DFT results

We ran MACE-MPA-0+D3(BJ) (machine-learned potential) on C18H10Cl2O2Se2 in P-1, no. 2 (at 1 GPa) and found that its average volume per atom is 11.4 Å3/atom.

When orthorhombic MnAl6 is calculated with PET-OMat-S (machine-learned potential), the average volume per atom is 15.3 Å3/atom.

We ran DFT (PBEsol) on Ni3In in I4/mmm (remark: without LO-TO splitting) and found that its highest optical phonon frequency at Γ is 261 cm^-1.

When Na3SeO4F in I4/mcm, no. 140 is calculated with SevenNet-0 (machine-learned potential), the average volume per atom is 13.9 Å3/atom.

We ran DFT (PBEsol) on Y3In3ZrTe8 in R-3m and found that its average volume per atom is 32.7 Å3/atom.

When NiAg5In4 intermetallic in C2/m, no. 12 (+2.4% biaxial strain in the (001) plane) is calculated with DFT (PBEsol), the average DOS within approximately ±0.2 eV of the Fermi level is 0.455 states/eV per atom and the avg. in-plane stress (+ = tension) is 2.244 GPa.

When V2RhNi8 in C2/m is calculated with DFT (r2SCAN), the average DOS within approximately ±0.4 eV of the Fermi level is 1.125 states/eV per atom.

We ran DFT-LDA on Au2ZnSiS4 in Pc, no. 7 and found that its computed VBM–CBM gap is 1.92 eV.